When Ca on a lattice site (Ca(C)) in cubic diamond (C) (charge state +2, 2 unpaired electrons, free-carrier scattering neglected, defect concentration 1 × 10²⁰ cm⁻³) is calculated with HSE06 (partly with r²SCAN force constants) + T-matrix and Boltzmann transport (remark: the same calculation in r2SCAN missed its lab check on dopants that give free carriers; leaves out scattering by the defect's spin or reorientation; may not be converged in the phonon mesh; rough, as its spin state depends on the k-points), the decrease in the lattice contribution to the thermal conductivity at 300 K is 81 % and the extra thermal resistivity at T = 300 K is 1.6 m K/kW. When Ni on the Al site (Ni(Al)) in wurtzite AlN (P63mc) (1 × 10^20 defects per cm^3, each with charge -1 and 2 unpaired electrons, no scattering by free carriers, mean over crystal directions) is calculated with PBEsol (partly with r²SCAN force constants) + T-matrix and Boltzmann transport (remark: the same calculation in r2SCAN missed its lab check on dopants that give free carriers; the defect's scattering is probably a little low; leaves out scattering by the defect's spin or reorientation; from a small supercell, whose images affect the defect strongly; sensitive to a small gap between the defect's levels), the decrease in the lattice contribution to the thermal conductivity at 300 K is 61 % and the extra thermal resistivity at T = 300 K is 5.0 m K/kW.